DFT results

Crystal	Symmetry	System	Method	Remark	Result
rhombohedral Cd$_7$S$_5$Se$_2$	R3m	+1% uniaxial strain along [1-100]	PBEsol	-	lattice parameter a 4.200 Å; cell length c 71.50 Å; theoretical density 5.078 g cm⁻³; avg. NN distance r$_{NN}$ 2.546 Å; minimum first-shell coordination distance d$_{min}$ of S 2.522 Å; d$_{max}$ from S to its first coordination shell 2.546 Å
orthorhombic Sr$_4$Ni$_6$MoO$_{16}$	Fmm2	-	PBE+U	-	lattice parameter a 13.84 Å; lattice parameter b 13.86 Å; cell length c 9.820 Å
hexagonal Li$_2$Ga	P-62m	-	PBEsol	doubtful	avg. NN distance r$_{NN}$ 2.618 Å; lattice parameter a 7.886 Å; mean first-shell distance ⟨R⟩ for the Li site 2.844 Å
wurtzite indium(III) nitride	-	+0.75% biaxial strain in the (10-10) plane	PBEsol	-	min. optical phonon freq. at Γ (imag. as negative) 82.88 cm⁻¹